Calculated properties

CoSi3P3 (P21), at 300 K
functional: r²SCAN
cubic force at classical thermal amplitudes (% of harmonic): 14
100 × τ_4ph⁻¹/τ_total⁻¹ for heat-carrying modes: 2
coherences' conductivity κC as a percentage of total lattice thermal conductivity: 1

Hf(SeO3)2 (P21/c), at 300 K
functional: r²SCAN
cubic force at classical thermal amplitudes (% of harmonic): 15
100 × τ_4ph⁻¹/τ_total⁻¹ for heat-carrying modes: 40
coherences' conductivity κC as a percentage of total lattice thermal conductivity: 28

NiIrF6 (R-3), at 300 K
functional: r2SCAN+U
cubic force at classical thermal amplitudes (% of harmonic): 18
100 × τ_4ph⁻¹/τ_total⁻¹ for heat-carrying modes: 8
coherences' conductivity κC as a percentage of total lattice thermal conductivity: 3

Lu2Ge2O7 (P41212), at 300 K
functional: r²SCAN
cubic force at classical thermal amplitudes (% of harmonic): 14
100 × τ_4ph⁻¹/τ_total⁻¹ for heat-carrying modes: 8
coherences' conductivity κC as a percentage of total lattice thermal conductivity: 10

Gd2Si2O7 (P41212), at 600 K
functional: r²SCAN
cubic force at classical thermal amplitudes (% of harmonic): 19
100 × τ_4ph⁻¹/τ_total⁻¹ for heat-carrying modes: 8
coherences' conductivity κC as a percentage of total lattice thermal conductivity: 23

Mg6CdZnO8 (P4/mmm), at 300 K
functional: r²SCAN
cubic force at classical thermal amplitudes (% of harmonic): 14
100 × τ_4ph⁻¹/τ_total⁻¹ for heat-carrying modes: 9

Ga2(SeO3)3 (P63/m), at 300 K
functional: r²SCAN
cubic force at classical thermal amplitudes (% of harmonic): 14
100 × τ_4ph⁻¹/τ_total⁻¹ for heat-carrying modes: 7
coherences' conductivity κC as a percentage of total lattice thermal conductivity: 6

zircon-type LuVO4, at 300 K
functional: r²SCAN
cubic force at classical thermal amplitudes (% of harmonic): 14
100 × τ_4ph⁻¹/τ_total⁻¹ for heat-carrying modes: 7
coherences' conductivity κC as a percentage of total lattice thermal conductivity: 5

CaMgCoF6 (P-31c), at 300 K
functional: r2SCAN+U
cubic force at classical thermal amplitudes (% of harmonic): 21
100 × τ_4ph⁻¹/τ_total⁻¹ for heat-carrying modes: 8
coherences' conductivity κC as a percentage of total lattice thermal conductivity: 10

LaCuTe2 (P21/c), at 300 K
functional: r2SCAN+rVV10
cubic force at classical thermal amplitudes (% of harmonic): 21
100 × τ_4ph⁻¹/τ_total⁻¹ for heat-carrying modes: 10
coherences' conductivity κC as a percentage of total lattice thermal conductivity: 13

Ga4TiO8 (C2/m), at 600 K
functional: r²SCAN
cubic force at classical thermal amplitudes (% of harmonic): 21
100 × τ_4ph⁻¹/τ_total⁻¹ for heat-carrying modes: 17
coherences' conductivity κC as a percentage of total lattice thermal conductivity: 17

Sr3Cu2Zn2As4 (P-3m1), at 300 K
functional: r²SCAN
cubic force at classical thermal amplitudes (% of harmonic): 22
100 × τ_4ph⁻¹/τ_total⁻¹ for heat-carrying modes: 6
coherences' conductivity κC as a percentage of total lattice thermal conductivity: 3